Calculated properties

Crystal, Symmetry, Theory, Result
monoclinic Ba₂CdB₂O₆, "C2/m, No. 12", SCAN+rVV10, volume per atom 13.4 A^3/atom
hexagonal ZnTe, "P6₃mc, No. 186", r²SCAN, lowest zone-center optical phonon frequency (negative if imaginary) 26.97 cm⁻¹